[LAK on r²SCAN geometries] amorphous InGaZnO4 (a-InGaZnO4), O atom (bonded to 1 In, 1 Ga and 1 Zn; 3.75 Å from the defect) at interstitial H (charge +1; as a hydroxyl; nearest metals Ga at 2.5 Å, Zn at 2.5 Å, Zn at 2.5 Å, Zn at 2.6 Å and Ga at 3.0 Å) (remark: such values missed their lab check; a learned potential made the glass): quadrupole coupling C_Q of ¹⁷O = -2.45 MHz